C18H14N4O6Zn (P-1, #2) | r²SCAN+rVV10 | effective electron mass along a direction 16° from [010]: 2.3 mₑ | electron eff. mass (17° off the (100) normal): 4.7 mₑ | effective electron mass at 9° to the ab-plane normal: 18 mₑ
Cs2CoPdO4 (C2/m) | r²SCAN+U+rVV10 | electron eff. mass (15° off the (100) normal): 5.3 mₑ | electron effective mass in a direction tilted 15 degrees from the c axis: 24 mₑ
IrNaK2F6 (I4/m, #87) | r2SCAN | me* in the ab plane: 2.6 mₑ | electron effective mass along [001]: 1.8 mₑ
MgRb2CsF5 (Immm, #71) | r2SCAN | electron effective mass along [001]: 0.56 mₑ | electron effective mass along b: 0.58 mₑ | a-axis electron effective mass: 0.60 mₑ
PbVO2H2F3 (P-1, #2) | r²SCAN+U+rVV10 | effective electron mass along a direction 2° from [010]: 22 mₑ
NaRuC2O6 (R-3, #148) | r2SCAN | me* in the ab plane: 6.2 mₑ
V2PaScO8 (I-4, #82) | r2SCAN | me* in the ab plane: 8.2 mₑ | electron effective mass along [001]: 10 mₑ
RhCeAs (Pnma, #62) | r2SCAN | a-axis electron effective mass: 4.9 mₑ | electron effective mass along [001]: 14 mₑ | electron effective mass along b: 14 mₑ
KNi2(SeO4)2(OH)·H2O (Cm, #8) | r²SCAN+U | effective mass of electrons at an angle of 10° to [10−1]: 0.54 mₑ | electron effective mass along b: 0.65 mₑ | electron effective mass along [101]: 0.67 mₑ
LiF3 (R-3m, #166) | r2SCAN | me* in the ab plane: 9.2 mₑ | electron effective mass along [001]: 0.55 mₑ
BiSrO2I (Cmcm, #63) | r2SCAN | electron effective mass along [001]: 0.37 mₑ | a-axis electron effective mass: 0.45 mₑ | electron effective mass along b: 3.0 mₑ
Rb2HgGeBr6 (R-3) | r²SCAN+rVV10 | me* in the ab plane: 0.23 mₑ | electron effective mass along [001]: 0.28 mₑ